Calculations on the gas-phase dissociative electron attachment e⁻ + GeHEt2 → GeEt2 + H⁻ with ωB97M-V//ωB97X-D3(BJ) (remark: not checked against measurements) yield a thermochemical threshold at 0 K of 1.50 eV.
Calculations on the gas-phase dissociative electron attachment e⁻ + AlCl2(OMe) → AlCl(OMe) + Cl⁻ with r2SCAN-D4//ωB97X-D3(BJ) (remark: not checked against measurements) yield a thermochemical threshold at 0 K of 1.37 eV.
With B2GP-PLYP-D3(BJ)//ωB97X-D3(BJ), we obtain for the gas-phase ion-pair formation e⁻ + WCl4(NH2) → WCl4⁺ + NH2⁻ + e⁻ (remark: not checked against measurements) a thermochemical threshold at 0 K of 10.56 eV.
Calculations on the gas-phase dissociative electron attachment e⁻ + MnMe(CO)3 → Mn(CO)3 + CH3⁻ with PBE0-D3(BJ)//ωB97X-D3(BJ) (remark: not checked against measurements; the double hybrid and the other functionals disagree; a ground state's spin is unsure) yield a thermochemical threshold at 0 K of 1.93 eV.